crystal & space group & system & theory & result \\
\hline
wurtz-stannite Cu$_2$CdSiSe$_4$ & - & - & HSE06 & lattice thermal conductivity in its best direction at 300 K by the Boltzmann equation in HSE06 3.28 W/(m K); rise in the lattice thermal conductivity in HSE06 at 300 K with one isotope of each element 1.34 % \\
BaNb$_2$O$_6$ & Pbam & temperature: 300 & HSE06 & lattice thermal conductivity in its best direction at 300 K by the Boltzmann equation in HSE06 6.28 W/(m K); mean lattice thermal conductivity with one isotope of each element at 300 K by the Boltzmann equation in HSE06 3.27 W/(m K); share of the heat-carrying phonons' scattering that is by four-phonon collisions at 300 K by the Boltzmann equation in HSE06 10.3 %; free path beyond which half of the heat is carried at 300 K by the Boltzmann equation in HSE06 3.4 nm; lattice thermal conductivity along a at 300 K by the Boltzmann equation in HSE06 1.94 W/(m K); lattice thermal conductivity along b at 300 K by the Boltzmann equation in HSE06 1.56 W/(m K) \\